DFT results

a-ZrO2 with a HfSc overlayer / DFT (r2SCAN) (remark: a learned potential made the glass) / work function of the parted electrode 3.21 eV / unrelaxed work of separation 4.48 J/m²
ScTa on amorphous HfO2 / DFT (r2SCAN) (remark: a learned potential made the glass) / work function of the parted electrode 3.14 eV / unrelaxed work of separation 3.68 J/m²
a-Al2O3 with a Ti3Pt overlayer / DFT (r2SCAN) (remark: a learned potential made the glass) / work function of the parted electrode 3.63 eV / unrelaxed work of separation 3.52 J/m²
a-HfO2 with a Ti3Si overlayer / DFT (r2SCAN) (remark: a learned potential made the glass) / work function of the parted electrode 3.48 eV / unrelaxed work of separation 3.65 J/m²
a-HfSiO4 with a Mo3Re overlayer / DFT (r2SCAN) (remark: a learned potential made the glass) / work function of the parted electrode 3.89 eV / unrelaxed work of separation 1.81 J/m²
a-HfO2 with an Os overlayer / DFT (r2SCAN) (remark: a learned potential made the glass) / work function of the parted electrode 4.88 eV / unrelaxed work of separation 2.29 J/m²
a-ZrO2 with a HfMo overlayer / DFT (r2SCAN) (remark: a learned potential made the glass) / work function of the parted electrode 3.65 eV / unrelaxed work of separation 3.78 J/m²
a-Al2O3 with a Sc3In overlayer / DFT (r2SCAN) (remark: a learned potential made the glass) / work function of the parted electrode 3.12 eV / unrelaxed work of separation 3.24 J/m²
a-Al2O3 with a BaRu overlayer / DFT (r2SCAN) (remark: a learned potential made the glass) / work function of the parted electrode 2.24 eV / unrelaxed work of separation 1.72 J/m²
a-ZrO2 with a Mo overlayer / DFT (r2SCAN) (remark: a learned potential made the glass) / work function of the parted electrode 4.09 eV / unrelaxed work of separation 2.83 J/m²
a-Al2O3 with an Al3Mg overlayer / DFT (r2SCAN) (remark: a learned potential made the glass) / work function of the parted electrode 3.73 eV / unrelaxed work of separation 1.65 J/m²
a-HfO2 with a Mg3Ta overlayer / DFT (r2SCAN) (remark: a learned potential made the glass) / work function of the parted electrode 3.43 eV
a-ZrO2 with a BaTi overlayer / DFT (r2SCAN) (remark: a learned potential made the glass) / work function of the parted electrode 2.56 eV / unrelaxed work of separation 3.55 J/m²
a-Al2O3 with a Tc3Ni overlayer / DFT (r2SCAN) (remark: a learned potential made the glass) / work function of the parted electrode 4.29 eV / unrelaxed work of separation 2.16 J/m²
a-Al2O3 with an Al3Cd overlayer / DFT (r2SCAN) (remark: a learned potential made the glass) / work function of the parted electrode 4.12 eV / unrelaxed work of separation 1.34 J/m²
a-HfO2 with a MoTi overlayer / DFT (r2SCAN) (remark: a learned potential made the glass) / work function of the parted electrode 3.71 eV / unrelaxed work of separation 3.56 J/m²
a-Al2O3 with an Au3W overlayer / DFT (r2SCAN) (remark: a learned potential made the glass) / work function of the parted electrode 4.82 eV / unrelaxed work of separation 0.604 J/m²
Pd3Ni on amorphous ZrO2 / DFT (r2SCAN) (remark: a learned potential made the glass) / work function of the parted electrode 4.84 eV / unrelaxed work of separation 1.53 J/m²
a-ZrO2 with a Zn3Rh overlayer / DFT (r2SCAN) (remark: a learned potential made the glass) / work function of the parted electrode 4.01 eV / unrelaxed work of separation 1.30 J/m²
Zr3Ir on amorphous ZrO2 / DFT (r2SCAN) (remark: a learned potential made the glass) / work function of the parted electrode 3.44 eV / unrelaxed work of separation 3.79 J/m²
a-ZrO2 with a Ti3La overlayer / DFT (r2SCAN) (remark: a learned potential made the glass) / work function of the parted electrode 2.99 eV / unrelaxed work of separation 3.86 J/m²
a-ZrO2 with a Pt3Au overlayer / DFT (r2SCAN) (remark: a learned potential made the glass) / work function of the parted electrode 5.29 eV / unrelaxed work of separation 1.26 J/m²
TlW on amorphous HfSiO4 / DFT (r2SCAN) (remark: a learned potential made the glass) / work function of the parted electrode 3.67 eV / unrelaxed work of separation 0.252 J/m²
a-Al2O3 with a LuTa overlayer / DFT (r2SCAN) (remark: a learned potential made the glass) / work function of the parted electrode 2.98 eV / unrelaxed work of separation 3.61 J/m²